{"formula": "orthorhombic Sr6Si5N2", "sg": "Pmmn, no. 59", "xc": "r²SCAN", "E_f [eV per atom]": -0.7}
{"formula": "cubic CsYbCl3", "sg": "Pm-3m, no. 221", "xc": "r2SCAN+rVV10 shifted to the HSE06 gap", "direct absorption edge (α = 10 μm⁻¹) [eV]": 3.56, "direct absorption coefficient at 589 nm [per μm]": 0.00, "theoretical maximum power conversion efficiency of a 0.5 μm thick solar cell from direct absorption [%]": 2.3}
{"formula": "rhombohedral La2Rh3Ga", "sg": "R-3m, no. 166", "xc": "r²SCAN", "reflectance at 450 nm [%]": 50, "reflectance at 550 nm [%]": 55, "reflectance at 633 nm [%]": 57, "reflectance at 650 nm [%]": 57}
{"formula": "tetragonal Th2Tl", "sg": "I4/mcm, no. 140", "xc": "r²SCAN", "reflectance at 450 nm [%]": 66, "reflectance at 550 nm [%]": 69, "reflectance at 633 nm [%]": 67, "reflectance at 650 nm [%]": 66}
{"formula": "tetragonal La2MgAg4Zn3", "sg": "P-4m2, no. 115", "xc": "r²SCAN", "ρλ along the worst axis [×10⁻¹⁶ Ω m²]": 13.9}
{"formula": "Ra2CmTaO6", "sg": "Fm-3m", "xc": "r²SCAN", "mean Bader charge on radium atoms [e]": 1.62, "mean net atomic charge of curium from Bader analysis [e]": 2.07, "mean Bader charge on tantalum atoms [e]": 2.99, "mean Bader charge on oxygen atoms [e]": -1.38}
{"formula": "YRhIn2", "sg": "Cmcm", "xc": "r²SCAN", "electric field gradient Vzz at Y [×10²¹ V/m²]": 8.08, "EFG asymmetry parameter η at the Y site": 0.85, "electric field gradient Vzz at Rh [×10²¹ V/m²]": 4.70, "EFG asymmetry parameter η at the Rh site": 0.90, "electric field gradient Vzz at In [×10²¹ V/m²]": 8.70, "EFG asymmetry parameter η at the In site": 0.24}
{"formula": "orthorhombic VMoNiIr", "sg": "Pmmm, no. 47", "xc": "r²SCAN", "ωp [eV]": 5.77, "r.m.s. Fermi speed [×10⁵ m/s]": 5.34, "ρ0 × λ [×10⁻¹⁶ Ω m²]": 8.57, "plasma frequency along the direction where it is lowest [eV]": 5.48, "maximum Drude plasma frequency [eV]": 5.98, "best-axis ρλ [×10⁻¹⁶ Ω m²]": 7.72}
{"formula": "hexagonal PdAuAl", "sg": "P-62m, no. 189", "xc": "r²SCAN", "mean Bader charge on palladium atoms [e]": -0.91, "mean Bader charge on gold atoms [e]": -1.00, "mean Bader charge on aluminum atoms [e]": 1.90}
{"formula": "Ag3PTe4", "sg": "Pmn21", "xc": "r2SCAN+rVV10", "elastic modulus c44 [GPa]": 12.2, "elastic modulus c55 [GPa]": 9.6, "elastic modulus c66 [GPa]": 11.2}
{"formula": "orthorhombic ZrFe10Si2", "sg": "Immm, no. 71", "xc": "r²SCAN", "ρλ along the worst axis [×10⁻¹⁶ Ω m²]": 17.0, "spin polarization of the current [%]": 49}
{"formula": "trigonal YSc2As3", "sg": "P-3m1, no. 164", "xc": "r²SCAN", "E_f [eV per atom]": -1.7}